First-principles data

## a free-standing (100) film of 6 cation layers cut from polar orthorhombic (Pca21) HfO2, polar axis c, 1×2 cell, bare, doped with 1 Ba for Hf and 1 O vacancy per 51 Å² cell, dopants in the outermost cation layer
one-shot HSE06 on r²SCAN+rVV10 orbitals and geometries results
remark: not checked against measurements; the doped film is only metastable
solution energy per Ba, taking up rock-salt BaO and giving off monoclinic HfO2: -1.240 eV per Ba

## bilayer of a-ZrO2 on top of a-SiO2, Zr atom (bonded to 6 O at 1.94 to 2.32 Å; 3.5 Å from the defect's centre; 1.3 Å into the amorphous ZrO2 from the interface) at interstitial H (charge +1; 4.6 Å into the amorphous ZrO2 from the interface) in a stack
PBEsol ΔSCF on HSE06 geometries results
remark: atoms' shifts narrowly missed their lab check; one small model of the interface
core-level shift (CLS) of Zr 3d from its mean binding energy inside the pristine (defect-free) amorphous ZrO2: 0.47 eV
initial-state (IS) core-level shift ΔE_IS of Zr 3d, with the mean binding energy inside the defect-free amorphous ZrO2 taken as zero: 0.31 eV
total minus initial-state Zr 3d BE shift, both measured from the mean line inside the amorphous ZrO2 with the defect absent: 0.16 eV

## vapor-phase ligand metathesis of WOF4 with SiH2I2 giving WOF3I and SiH2FI
ωB97X-D3(BJ) results
molar reaction entropy Δ_rS at T = 298 K and p = 1 bar: 17.7 J/(mol K)
zero-point energy correction to the reaction enthalpy: 0.6 kJ/mol

## bare (111)-oriented Al, band of the antisymmetric C-H stretch of CH3 bonded to N (the higher in wavenumber of 2 such; 10 modes per cell) at the reacting site after the step Hf(NMe2)4 → Hf(NMe2)3* + NMe2*, 1.1 nm² cell
rev-vdW-DF2 results
remark: not checked against measurements; the product may have lower forms
I_IR per cell (E ⊥ surface): 48 km/mol

## amorphous In-Ga-O with In:Ga = 1:2, Ga atom (bonded to 5 O; 3.16 Å from the defect) at interstitial H (charge -1; as a hydroxyl; nearest metals Ga at 2.4 Å, In at 2.7 Å, Ga at 2.8 Å, Ga at 3.1 Å and Ga at 3.2 Å)
LAK on r²SCAN geometries results
remark: such values missed their lab check; a learned potential made the glass; metals trap two of the electrons, and in HSE06 such forms are almost never as stable as charge +1; includes a lasting rearrangement of the glass
C_Q(⁷¹Ga): -32.1 MHz

## BH3 adsorbed on Rh(111) precovered with 1.3 hfac per nm², 1.57 nm² cell, hfac: hexafluoroacetylacetonate
rev-vdW-DF2 results
remark: this method missed its lab check on clean surfaces
E_ads (negative if bound): -2.72 eV

## amorphous-phase GaF3, reaction Ga* + 3 F* + 3 H(Me2amd)(g) → Ga vacancy + Ga(Me2amd)3(g) + 3 HF(g) (Me2amd = N,N'-dimethylacetamidinate) at a top Ga atom (originally bonded to 5 F), 1.39 nm² cell
HSE06-D3(BJ)//r²SCAN+rVV10 results
remark: r2SCAN+rVV10 missed its lab check on which materials etch; one site of one small amorphous model
overall reaction energy, normalised to the number of atoms removed: 2.74 eV

## Ta4N3 (space group #139), migration of the chromium interstitial, vacancy-ordered rock-salt structure
DFT-r2SCAN results
Bader charge on Cr at the saddle point: 0.26 e
m_Cr at the TS: 0 Bohr magnetons
saddle-point relaxation volume: 19.8 Å³
d_min(Cr-N) at the TS: 1.82 Å
d_min(Cr-Ta) at the TS: 2.07 Å